Calculated properties

Compound  Symmetry  Case  Method  Result
MgBe₂P₂  P3̄m1  (112̄0) face, 7.3 Å thick film  LAK  calculated band gap E_g 1.77 eV
TaCo₈  I4/mmm  (101) face, 9.6 Å thick film  DFT (r2SCAN)  work function 4.49 eV
SnPtO4  Cmmm  (100) surface, 9.8 Å film  HSEsol  ionization potential 8.03 eV
Bi₂AsSe  R3̄m  neutral vacant Bi site (Va_Bi), 28 atoms per supercell, pure elements as reference  DFT-PBEsol  defect formation energy 0.08 eV